First-principles data

bare NiAl(110), surface Ni atom (bonded to 6 Al and 4 Ni, and to Al of the adsorbate; 0.2 Å below the adsorbate-free surface's top heavy atom) beside intact adsorbed AlHMe2, coverage 1.08 per nm²
functional: r²SCAN+rVV10
remark: partly dissociated, with a bond stretched by over 18%
shortest Ni–Al bond: 2.39 Å
maximum Ni–Al bond length: 2.50 Å
shortest Ni–Ni bond length: 2.81 Å
maximum bond distance r_max(Ni–Ni): 2.90 Å
length of the Ni-Al bond to the adsorbed species: 2.55 Å